Computed values

crystal	system	method	remark	O 1s binding energy shift in the initial-state approximation, relative to the O mean in the pristine film [eV]	defect-induced initial-state shift in the O 1s binding energy of the same atom [eV]
amorphous InGaZnO₄ generated with a cooling rate of 270 K/ps	O atom (bonded to 2 In and 1 Zn; 3.05 Å from the defect) at interstitial H (charge -1; as H on metal; nearest metals Ga at 1.6 Å, Ga at 2.3 Å, In at 2.5 Å, Ga at 3.0 Å and Ga at 3.2 Å)	r2SCAN	not checked against measurements; a learned potential made the glass; usually not the lowest form at this charge; without the cell's charged background, about 0.2 eV higher per unit of positive charge; with the core hole its sign may differ	-0.12	0.26
indium zinc oxide (amorphous, 1 In per 1 Zn)	O atom (bonded to 3 In and 1 Zn; 3.43 Å from the defect) at an O vacancy (charge +2; the missing O was bonded to 3 In and 2 Zn; nearest metals In at 2.0 Å, In at 2.4 Å, Zn at 2.5 Å, Zn at 2.7 Å and In at 2.7 Å)	r2SCAN	not checked against measurements; a learned potential made the glass; without the cell's charged background, about 0.2 eV higher per unit of positive charge; with the core hole its sign may differ	0.36	-0.13
amorphous In-Ga-Zn oxide (In:Ga:Zn = 2:3:1)	O atom (bonded to 2 Ga and 1 Zn; 3.05 Å from the defect) at an O vacancy (charge +2; the missing O was bonded to 1 In and 2 Ga; nearest metals Ga at 2.2 Å, In at 2.3 Å, Ga at 2.4 Å, Ga at 3.4 Å and Zn at 3.5 Å)	r2SCAN	not checked against measurements; a learned potential made the glass; without the cell's charged background, about 0.2 eV higher per unit of positive charge; with the core hole its sign may differ	-0.24	0.31
amorphous 2:1:1 indium-gallium-zinc oxide	O atom (bonded to 2 In and 1 Zn; 3.95 Å from the defect) at an O vacancy holding one H (charge -1; as H on metal; the missing O was bonded to 1 In, 1 Ga and 1 Zn; nearest metals In at 2.2 Å, In at 2.6 Å, Ga at 3.3 Å, Zn at 3.6 Å and Ga at 3.8 Å)	r2SCAN	not checked against measurements; a learned potential made the glass; it may ionize in a larger cell; metals trap two of the electrons, and in HSE06 such forms are almost never as stable as charge +1; includes a lasting rearrangement of the glass; without the cell's charged background, about 0.2 eV higher per unit of positive charge; with the core hole its sign may differ	-0.20	0.02
amorphous 10:1:1 indium-gallium-zinc oxide	O atom (bonded to 2 In and 1 Zn; to 3 In and 1 Zn without the defect; 3.51 Å from the defect) at interstitial H (charge -1; as a hydroxyl; nearest metals In at 2.4 Å, In at 2.5 Å, In at 2.6 Å, In at 2.7 Å and In at 2.9 Å)	r2SCAN	not checked against measurements; a learned potential made the glass; the structure isn't a minimum in HSE06; it may ionize in a larger cell; metals trap two of the electrons, and in HSE06 such forms are almost never as stable as charge +1; includes a lasting rearrangement of the glass; without the cell's charged background, about 0.2 eV higher per unit of positive charge; with the core hole its sign may differ	0.11	-0.15
indium zinc oxide (amorphous, 5 In per 1 Zn)	O atom (bonded to 3 In and 1 Zn; 2.91 Å from the defect) at an O vacancy holding one H (charge +1; as H on metal; the missing O was bonded to 4 In; nearest metals In at 2.2 Å, In at 2.3 Å, In at 2.5 Å, In at 2.7 Å and Zn at 2.9 Å)	r2SCAN	not checked against measurements; a learned potential made the glass; without the cell's charged background, about 0.2 eV higher per unit of positive charge; with the core hole its sign may differ	0.00	0.02
amorphous 1:2:1 indium-gallium-zinc oxide	O atom (bonded to 1 In, 2 Ga and 1 Zn; to 1 In and 2 Ga without the defect; 3.94 Å from the defect) at an O vacancy (charge +2; the missing O was bonded to 3 In; nearest metals In at 2.3 Å, In at 2.5 Å, In at 2.7 Å, Ga at 3.3 Å and Ga at 3.9 Å)	r2SCAN	not checked against measurements; a learned potential made the glass; without the cell's charged background, about 0.2 eV higher per unit of positive charge; with the core hole its sign may differ	0.15	0.00
amorphous 2:1:2 indium-gallium-zinc oxide	O atom (bonded to 2 In and 2 Zn; 3.98 Å from the defect) at an O vacancy (charge +2; the missing O was bonded to 2 Ga and 1 Zn; nearest metals Zn at 2.1 Å, Ga at 2.3 Å, Ga at 2.8 Å, Zn at 3.1 Å and In at 3.1 Å)	r2SCAN	not checked against measurements; a learned potential made the glass; without the cell's charged background, about 0.2 eV higher per unit of positive charge; with the core hole its sign may differ	-0.17	0.20